Computed values

PET-MAD corrected by r²SCAN, by classical dynamics at 300 K predicts that β-B2O3 in Cmc21 (temperature: 1200) has a coefficient of linear thermal expansion (CLTE) at 300 K from MD simulations using a DFT-corrected machine-learning potential of 8.6 ppm/K.
PET-MAD corrected by r²SCAN, by classical dynamics at 300 K predicts that dolomite-type SrSn(BO$_{3}$)$_{2}$ (temperature: 1200) has a coefficient of linear thermal expansion (CLTE) at 300 K from MD simulations using a DFT-corrected machine-learning potential of 7.1 ppm/K.